Crystal, Symmetry, Functional, Result
AlSrAsS, No. 156, hybrid DFT (HSE06), computed least direct gap 2.47 eV; density 3.60 g/cm³; energy above competing phases 150 meV/atom
Co2Na3O6, No. 43, DFT (r2SCAN), volume 10.4 Å³ per atom
CoLiNaN, No. 38, DFT (r2SCAN), net moment 0.00 μB per atom
CrAgCs2S4, No. 82, DFT (PBE), volume 30.7 Å³ per atom